Calculated properties

## C substituting for Si at the (211) twin boundary in C11b WSi₂, substituting for Si 0.9 Å from the boundary plane, one solute atom per 0.85 nm²
DFT (r2SCAN) results
remark: not checked against measurements; the solute relaxes over 1 Å off that site
solute binding energy relative to a substitutional site in bulk WSi₂, negative if bound: -1.49 eV

## W-site Mn at the commensurate tetragonal WSi₂(110)/TiN(111) heterointerface, Ti-terminated on the TiN side, one solute atom per 0.71 nm², matched at 4:9 surface cells, rotated by 0.2°, TiN strained by 1.2% and 0.4%
RPBE results
remark: not checked against measurements; an idealized interface, with no sites tried inside the TiN
lowest segregation energy, referenced to a substitutional site in bulk WSi₂ (negative values favour segregation): -0.72 eV